DFT results

When SiCl4 on clean Si(111)-(2×2) with adatoms and rest atoms (adsorbed without dissociation, 0.65/nm²) is calculated with r²SCAN+rVV10 (remark: at best metastable, as a reacted form is lower in r2SCAN+rVV10), the substrate deformation energy E_def,sub is 0.00 eV, the adsorbate strain energy (distortion/interaction analysis) is 0.00 eV, the interaction energy of the strained adsorbate and surface in the distortion/interaction analysis is -0.48 eV, the E_c^nl contribution to E_ads is -0.31 eV, the zero-point energy change upon adsorption (ΔZPE) is 0.01 eV and the highest harmonic wavenumber of the adsorbate is 614 cm⁻¹. We ran transition-state theory on HSE06-D3(BJ)//r²SCAN+rVV10 on the reaction [C4H8O]H* + Ru(EtCp)2 → [C4H8O]Ru(EtCp)* + EtCpH (Ru(EtCp)2 = bis(ethylcyclopentadienyl)ruthenium) at a full inhibitor layer of butanal (bound by butanal + H* → C4H9O*; 3.0 per nm²), less one molecule per cell, on hydroxylated (-111) surface of monoclinic ZrO2, with 4.5 bridging OH groups per nm² (surface cell area 1.33 nm², p = 10 Pa) (remark: not checked against measurements; an unconfirmed saddle; the separated products may be too high; with estimated vibrations) and found that its log10(r_net / s⁻¹) per site at 150 °C, competing reactions neglected is -24.1, its log10(r_net / s⁻¹) per site at 250 °C, competing reactions neglected is -19.6 and its log10(r_net / s⁻¹) per site at 350 °C, competing reactions neglected is -16.7.